Al3BAs4 in R3m, No. 160, (11-20)-oriented surface, 9.6 Å thick layer by rSCAN (remark: doubtful: it includes the strain energy of another functional's geometry) → γ_surf 0.65 J m⁻²
barium yttrium niobium oxide Ba2YNbO6 in Fm-3m, No. 225, (1 1 0)-oriented surface, 8.9 Å thick layer by SevenNet-0+D3(BJ) (machine-learned potential) → γ_surf 1.44 J m⁻²
scandium indium nitride Sc2InN3 in P-3m1, No. 164, (10-10)-oriented surface, 8.4 Å thick layer by rev-vdW-DF2 (remark: doubtful: it includes the strain energy of another functional's geometry) → γ_surf 3.04 J m⁻²
wurtzite InAs, (10-10)-oriented surface, 15.1 Å thick layer by TPSS (remark: doubtful: it includes the strain energy of another functional's geometry) → γ_surf 0.38 J m⁻² [measured: InAs (F-43m): surface energy = 0.43 J/m² (single crystal, (110) face, indentation)]
cubic double perovskite Ba2CaMoO6, (1 1 0)-oriented surface, 8.9 Å thick layer by SevenNet-l3i5 (machine-learned potential) → γ_surf 0.86 J m⁻²
TaNbCN in R3m, No. 160, (11-20)-oriented surface, 9.5 Å thick layer by GGA-PBE → γ_surf 2.63 J m⁻²
WMo intermetallic in Cmmm, No. 65, (1 0 0)-oriented surface, 9.4 Å thick layer by optB86b-vdW (remark: doubtful: it includes the strain energy of another functional's geometry) → γ_surf 4.01 J m⁻²
Ge3Si2C in Cm, (010) surface, 5.4 Å film by r²SCAN (remark: doubtful: it includes the strain energy of another functional's geometry) → γ_surf 1.24 J m⁻²
purple gold (AuAl2), (1 1 1)-oriented surface, 10.4 Å thick layer by GGA-PBEsol → γ_surf 1.24 J m⁻²
gamma-LiAlO2, (0 0 1)-oriented surface, 6.3 Å thick layer by GGA-PBE → γ_surf 1.55 J m⁻²
sodium bismuth selenide NaBiSe2 in Fd-3m, No. 227, (0 0 1)-oriented surface, 12.1 Å thick layer by MACE-MPA-0 (machine-learned potential) → γ_surf 0.22 J m⁻²
WGeSi in I4mm, No. 107, (1 1 0)-oriented surface, 11.6 Å thick layer by GGA-PBE → γ_surf 1.96 J m⁻²
Ru in Fm-3m, No. 225, (0 0 1)-oriented surface, 3.7 Å thick layer by DFT-LDA → γ_surf 3.52 J m⁻²
iron molybdenum silicide FeMoSi2 in P2_1, No. 4, (0 0 1)-oriented surface, 9.4 Å thick layer by MACE-MPA-0 (machine-learned potential) → γ_surf 2.36 J m⁻²
GaAlAsSb in P3m1, (11-20) surface, 4.2 Å film by MACE-MPA-0 (machine-learned potential) → γ_surf 0.42 J m⁻²
tantalum tungsten nitride TaWN2 in P3m1, No. 156, (11-20)-oriented surface, 7.6 Å thick layer by GGA-PBEsol → γ_surf 1.52 J m⁻²
WZ AlAs, (10-10)-oriented surface, 13.9 Å thick layer by rev-vdW-DF2 (remark: doubtful: it includes the strain energy of another functional's geometry) → γ_surf 0.80 J m⁻²
barium aluminum silicide BaAlSi in P-6m2, No. 187, (11-20)-oriented surface, 4.3 Å thick layer by GGA-PBEsol → γ_surf 0.90 J m⁻²
trirutile-type MgTa2O6, (1 0 0)-oriented surface, 7.2 Å thick layer by MACE-MPA-0 (machine-learned potential) → γ_surf 0.99 J m⁻²
TiTaAl4 intermetallic in Amm2, No. 38, (0 1 0)-oriented surface, 3.9 Å thick layer by PET-MAD-S 1.6 (machine-learned potential) → γ_surf 1.95 J m⁻²
silver tantalum sulfide AgTaS3 in Cmcm, No. 63, (1 1 0)-oriented surface, 9.7 Å thick layer by PET-OMAD-S (machine-learned potential) → γ_surf 0.95 J m⁻²
indium gallium antimonide InGaSb2 in Cm, No. 8, (0 1 0)-oriented surface, 8.6 Å thick layer by GGA-PBEsol → γ_surf 0.46 J m⁻²
FeCu4Al5 intermetallic in C2/m, No. 12, (0 1 0)-oriented surface, 4.0 Å thick layer by PET-OMat-S (machine-learned potential) → γ_surf 1.36 J m⁻²
wurtzite InN in P63mc, (11-20) surface, 3.6 Å film by r²SCAN → γ_surf 1.30 J m⁻²
InGaAsSb in P3m1, (11-20) surface, 6.6 Å film by PET-OMAD-S (machine-learned potential) → γ_surf 0.36 J m⁻²
gallium aluminum arsenide GaAl4As5 in Imm2, No. 44, (1 0 0)-oriented surface, 4.0 Å thick layer by GGA-PBEsol → γ_surf 0.66 J m⁻²
cubic SbNa3, (1 1 0)-oriented surface, 5.3 Å thick layer by AM05 (remark: doubtful: it includes the strain energy of another functional's geometry) → γ_surf 0.36 J m⁻²
cadmium zinc selenide CdZnSe2 in P3m1, No. 156, (11-20)-oriented surface, 6.1 Å thick layer by r²SCAN+D4 (remark: doubtful: it includes the strain energy of another functional's geometry) → γ_surf 0.43 J m⁻²
CuPt-ordered InAlP2 in R3m, No. 160, (11-20)-oriented surface, 6.1 Å thick layer by PET-OMat-S (machine-learned potential) → γ_surf 0.72 J m⁻²
L10 NiFe in P4/mmm, (110) surface, 5.2 Å film by PET-OMat-S (machine-learned potential) → γ_surf 2.49 J m⁻²
TiAl in P-6m2, (11-20) surface, 7.2 Å film by GGA-PBEsol (remark: doubtful: it includes the strain energy of another functional's geometry) → γ_surf 1.79 J m⁻²
WMoGe2Si2 in C2/m, No. 12, (1 0 0)-oriented surface, 4.0 Å thick layer by GGA-PBE → γ_surf 1.68 J m⁻²